{"formula": "orthorhombic TiSi₂ (titanium disilicide)", "sg": "#70", "case": "suspended (111)-oriented film, 1.24 nm in thickness,, axes labelled so that a is shortest and c longest, 20-layer slab, both surfaces Si-terminated, cut plane 0.28 Å above the next Si layer, 4.4 Cl atoms/nm² in an ordered overlayer on the upper surface", "xc": "PBEsol on rescaled r²SCAN geometries", "remark": "not checked against measurements; for the clean film: partly reconstructed from the ideal cut", "energy of adsorption per chlorine atom from 1/2 Cl₂, negative when bound, neglecting zero-point vibrations [eV]": -1.96}